Q: What does r2SCAN+D4 give for HgGa2Se2 [No. 166]?
A: The density is 6.18 g/cm³.

Task: estimate the r2SCAN+rVV10 result for ZnGa3ON3 [No. 1].
Answer: density 6.04 g/cm³, energy above competing phases 32 meV/atom and cohesive energy 4.43 eV/atom

Q: What does DFT (r2SCAN) give for Zr5C4O [No. 166]?
A: The density is 6.67 g/cm³, the energy above competing phases is 49 meV/atom, the cohesive energy is 7.56 eV/atom and the states at Fermi level is 0.30 per eV per atom.

Q: What does DFT (r2SCAN) give for CeNiAl [P-62m]?
A: The density is 6.84 g/cm³, the energy above competing phases is -25 meV/atom, the cohesive energy is 4.62 eV/atom and the states at Fermi level is 0.64 per eV per atom.

Q: What does DFT (r2SCAN) give for PaRu2Al [No. 123]?
A: The density is 11.43 g/cm³, the energy above competing phases is 2 meV/atom, the cohesive energy is 6.33 eV/atom and the states at Fermi level is 0.27 per eV per atom.

Q: What does DFT (r2SCAN) give for cubic BaVO3?
A: The density is 6.44 g/cm³, the energy above competing phases is 79 meV/atom, the cohesive energy is 6.00 eV/atom and the states at Fermi level is 0.30 per eV per atom.

Q: What does DFT (r2SCAN) give for Tb16IrP15 [No. 229]?
A: The density is 7.17 g/cm³ and the energy above competing phases is 39 meV/atom.

Q: What does DFT (r2SCAN) give for Ti3Al5 [Cmmm]?
A: The density is 3.64 g/cm³, the energy above competing phases is 38 meV/atom, the cohesive energy is 4.43 eV/atom and the states at Fermi level is 0.53 per eV per atom.

Task: estimate the hybrid DFT (HSE06) result for Sr3Nd4O9 [No. 9].
Answer: density 6.61 g/cm³ and energy above competing phases 58 meV/atom

Q: What does DFT-PBEsol give for TiNb2 [No. 63]?
A: The density is 7.57 g/cm³, the energy above competing phases is 45 meV/atom and the states at Fermi level is 1.55 per eV per atom.

Task: estimate the DFT (r2SCAN) result for Ba3LaO4 [R-3m].
Answer: density 6.29 g/cm³, energy above competing phases 42 meV/atom and states at Fermi level 0.23 per eV per atom

Task: estimate the DFT (r2SCAN) result for Zr8MnCu [No. 164].
Answer: density 6.41 g/cm³, energy above competing phases 162 meV/atom, cohesive energy 5.17 eV/atom and states at Fermi level 0.87 per eV per atom